Crystal	Space group	Case	Functional	Remark	Result
TS of the ligand exchange RuHCl3(g) + BH3(g) → RuH2Cl2(g) + BH2Cl(g)	-	step 2 of the 2-step triplet mechanism	ωB97X-D3(BJ)	-	r(Ru–Cl) of the scissile bond 2.44 Å; Mayer bond order of the Ru–Cl bond broken in the reaction 0.51; r(B–H) of the scissile bond 1.31 Å; Mayer bond order of the B–H bond broken in the reaction 0.63; Ru–H distance (bond formed in the reaction) 1.80 Å; MBO of the Ru–H bond that forms in the reaction 0.31
aqueous conversion of [Bi(C6H4O2)(OH)(H2O)2] (square pyramidal, singlet, ligand bound by 2 phenolic O) to [Bi(C6H4O2)(OH)(H2O)] (seesaw, singlet, ligand bound by 2 phenolic O)	-	balanced by liquid water; ligand, in any protonation state: catecholate	ωB97M-V/SMD//B3LYP-D4 with 12 explicit outer waters and a learned potential's vibrations	not checked against measurements; unsure by about 10 kJ/mol	standard Gibbs free energy change at 25 °C 14.0 kJ mol⁻¹
clean hexagonal La2O3(0001)	-	ordered monolayer of the sulfonic acid C18H38O3S (R-SO3H → RSO3* + H*, R = octadecyl, H* on a surface anion), grafting density 4.99 molecules/nm², 2 per simulation cell	optB88-vdW on rev-vdW-DF2 geometries	not checked against measurements; includes a rearrangement of the surface	energy of reaction per attached molecule starting from the unfunctionalised substrate and the gas (negative if downhill) -3.81 eV
β-phase Si3N4(0001) with NH2 at 6.0 and NH at 6.0 per nm², following replacement of 6.0 NH2 per nm² with F	-	one impact of a neutral 25 eV Ar atom, normal incidence aimed 0.14 Å from H and 0.53 Å from N, these being 0.7 Å above and 0.2 Å below the top respectively, slab at 0 K	r2SCAN molecular dynamics	the total energy wasn't well conserved; one trajectory, not a mean	energy of the most energetic Si recoil in the target 1.78 eV; energy of the most energetic N recoil in the target 4.63 eV; energy of the most energetic H recoil in the target 1.96 eV; energy of the most energetic F recoil in the target 0.59 eV
TaB2	P6/mmm	Ca on Ta's site	RPBE on r2SCAN geometries	not checked against measurements	solution energy of Ca relative to bulk Ca and bulk Ta 0.49 eV
4H-SiC	P63mc	C on Si's site next to interstitial C, 4H polytype, charge -1, spin 1/2, on the quasi-cubic site of Si, about Cs symmetry, nucleus: Si with 4 C at 1.83 to 1.89 Å, 2.67 Å from the atom with the most spin, mean of 2 alike	DD-PBE0 on HSE06 geometries	-	atomic spin population (Voronoi partitioning) 0.032 electrons
amorphous In-Ga-Zn-O (In:Ga:Zn = 1:1:2)	-	Zn atom (bonded to 4 O; 3.52 Å from the defect) at an O vacancy holding two H (charge +2; as one H on metal and a hydroxyl; the missing O was bonded to 1 In, 1 Ga and 2 Zn; nearest metals Zn at 2.0 Å, Zn at 2.0 Å, In at 2.2 Å, Ga at 2.4 Å and Zn at 3.4 Å)	HSE06 on r2SCAN geometries	such values missed their lab check; a learned potential made the glass	⁶⁷Zn quadrupole coupling constant (C_Q) 18.6 MHz
single H adatom on the uncovered wurtzite ZnO(10-10) surface	-	-	transition-state theory on rev-vdW-DF2 with r2SCAN+rVV10's prefactor	the same calculation in r2SCAN+rVV10 missed its lab check on barriers	per-path rate constant for hopping in the lowest-barrier direction at 25 °C 3e-05 s⁻¹; per-path rate constant for hopping in the lowest-barrier direction at 100 °C 0.11 s⁻¹; per-path rate constant for hopping in the lowest-barrier direction at 250 °C 1200 s⁻¹; per-path rate constant for hopping in the lowest-barrier direction at 400 °C 200000 s⁻¹
gas-phase reaction AuMe3(PH3) → AuMe3 + PH3	-	-	ωB97M-V//PBE0-D3(BJ)	this method missed its lab check	Gibbs free energy of reaction at 700 K and 1 bar 6 kJ mol⁻¹
zinc-blende ZnS	F-43m	P on S's site, charge +3	r2SCAN	-	average partial charge from Bader analysis of 2 sulfur atoms 3.7 Å away from the defect center -0.92 e; Bader charge of one S atom 3.8 Å from the defect center -0.93 e; Bader charge of one Zn atom 3.9 Å from the defect center 0.95 e; Bader charge of one S atom 3.9 Å from the defect center -0.93 e; Bader charge of one S atom 4.0 Å from the defect center -0.91 e; average partial charge from Bader analysis of 2 zinc atoms 4.1 Å away from the defect center 0.94 e
the reaction Ru(C2H4)Cl(CO)3* → RuCl(CO)3* + C2H4* on Al/Ru-terminated RuAl(110)	-	-	rev-vdW-DF2	this method missed its lab check; a ligand is bound by another atom than usual; no saddle was found on the path	ΔE_max of the proposed path vs. adsorbed reactant 1.10 eV
a single Ti adatom at a B step (with a triangular microfacet) of Cu(111)	-	-	PBEsol	the same calculation in r2SCAN+rVV10 missed its lab check on barriers	upper-terrace surface diffusion activation energy, hop mechanism 0.025 eV; hopping activation energy along the base of the step 0.219 eV; interlayer hopping barrier Ea, upper step edge → lower terrace 0.893 eV; Ehrlich–Schwoebel barrier for hopping (step-descent saddle energy minus terrace saddle energy) 0.868 eV; step-descent barrier by exchange, from the upper step edge 0.081 eV; ES barrier for descent by exchange, E_saddle(step) − E_saddle(terrace) 0.056 eV
reaction SiCl4* → SiCl3* + Cl* on Si-terminated PtSi(011) (axes b < a < c) precovered with 5.7 Cl per nm²	-	A = 1.58 nm²	harmonic transition-state theory on RPBE//rev-vdW-DF2	the barrier may be too high, as the path starts above the reactants' lowest state; the saddle has no imaginary mode on a rigid slab; the layer rearranges into a higher form than its reference, and a lower one may exist; may be too fast, as any rise to the separated fragments isn't counted	log10 of the reactive sticking coefficient at 300 °C, neglecting site blocking by the layer -36.0
a-Ga-Zn-O (cation ratio Ga:Zn = 1:5)	-	O atom (neighbours Ga at 1.78 Å (which has 4 O), Ga at 1.79 Å (4 O); 3.28 Å from the defect) at an O vacancy holding one H (charge -1; as H on metal; the missing O was bonded to 2 Ga and 1 Zn; nearest metals Ga at 1.6 Å, Zn at 2.0 Å, Ga at 2.9 Å, Zn at 3.0 Å and Zn at 3.3 Å)	r2SCAN	such values missed their lab check; a learned potential made the glass; metals trap two of the electrons, and in HSE06 such forms are almost never as stable as charge +1	nuclear quadrupole coupling constant C_Q of ¹⁷O -5.50 MHz; EFG tensor asymmetry 0.77
missing N atom near the interface of an Al2O3 film on Al0.25Ga0.75N(0001)	-	Al0.25Ga0.75N side of interface 2, the N-face (000-1) of Al0.25Ga0.75N facing Al2O3, 6.1 Å in, 1 Al and 3 Ga neighbours	HSE06	one site in one model	minimum gallium–gallium separation across the vacancy in the +3 charge state 3.89 Å
Rh	Fm-3m	randomly placed Re atoms on Rh sites, 2.9 per 100 lattice sites, atoms at rest, averaged over directions	PBEsol + Kubo-Greenwood	-	residual (zero-temperature) resistivity 5.1 uOhm cm; concentration-normalised residual resistivity of the defects 1.8 μΩ cm per % of sites